DFT results

We ran r²SCAN+rVV10 on orthorhombic CsRb$_4$Br$_5$ [Cmcm, no. 63] and found that its E$_{form}$ is -1.97 eV per atom.

When cubic HoMg$_3$Au$_4$ [Im$\bar{3}$m, no. 229] is calculated with vdW-DF3-opt2, the E$_{form}$ is -0.64 eV per atom.

We ran r²SCAN+D4 on orthorhombic Bi$_2$O$_2$S [Cmce, no. 64] and found that its E$_{form}$ is -1.10 eV per atom.

When trigonal LiGaI$_3$ [P$\bar{3}$1m, no. 162] is calculated with r²SCAN+rVV10, the E$_{form}$ is -0.85 eV per atom.

We ran r²SCAN on trigonal Hg$_2$CoPd$_3$Se$_6$ [P$\bar{3}$m1, no. 164] and found that its E$_{form}$ is -0.33 eV per atom.

We ran r²SCAN on orthorhombic NaPd$_2$CuZn$_2$ [Cmmm, no. 65] and found that its E$_{form}$ is -0.31 eV per atom.

When cubic TlAcTe$_2$ [Fm$\bar{3}$m, no. 225] is calculated with r²SCAN+rVV10, the E$_{form}$ is -1.27 eV per atom.

We ran r²SCAN+U on hexagonal MgV$_2$O$_3$ [P6$_3$/mmc, no. 194] and found that its E$_{form}$ is -2.42 eV per atom.

When monoclinic NiOsO$_4$ [P2/c, no. 13] is calculated with r²SCAN, the E$_{form}$ is -1.16 eV per atom.

We ran GGA-PBE on rhombohedral SiC [R$\bar{3}$m, no. 166] and found that its E$_{form}$ is -0.03 eV per atom. When SiC (phase not stated) is measured, the formation enthalpy is -65.3 kJ/mol, or -0.338 eV/atom (298 K).

We ran GGA-PBE on monoclinic ErW$_2$B$_2$ [C2/c, no. 15] and found that its E$_{form}$ is -0.09 eV per atom.

We ran r²SCAN on kotulskite (PdTe) [P63/mmc] and found that its E$_{form}$ is -0.35 eV per atom. As measured, PdTe (P63/mmc) has a formation enthalpy of -37.7 kJ/mol (kotulskite, 298.15 K).

We ran r²SCAN on Na(NH3)NH2 [Cc] and found that its E$_{form}$ is -0.35 eV per atom.

When LiScNiGe [F-43m] is calculated with GGA-PBE, the E$_{form}$ is -0.63 eV per atom.

We ran r²SCAN+rVV10 on tetragonal CaCl$_2$ [P4$_2$/nmc, no. 137] and found that its E$_{form}$ is -2.77 eV per atom. Experimentally, CaCl2 (hydrophilite, Pnnm) has a formation enthalpy of -795 kJ/mol (298 K).

We ran r²SCAN on Ba3SrSn2O8 [Amm2] and found that its E$_{form}$ is -2.61 eV per atom.